Computed values

compound, symmetry, system, method, remark, result
ordered YTa₀.₅Nb₀.₅O₄, "C222, no. 21", uniaxially strained by -1.2% along [001], DFT-PBE, doubtful, hole mass (harmonic mean over directions) 2.959 m_e
Fe3Co3Ga2C, P4mm, +0.5% biaxial strain in the (001) plane, PET-OMat-S (machine-learned potential), -, volume 11.2 Å³/atom